Calculated properties

LDA run on RP-phase Sr3Zr2O7, (001) film at -2% biaxial strain, space group Cmc21, the ideal Ruddlesden-Popper cell's axes a ≤ b (remark: not checked against measurements) finished: avg. Zr polar shift ∥ a = 0.009 Å, mean polar off-centring of zirconium along the b axis = 0.009 Å, average polar displacement of Zr along c = 0.000 Å, ionic dipole moment per unit volume from formal charges = 4.5 μC cm⁻²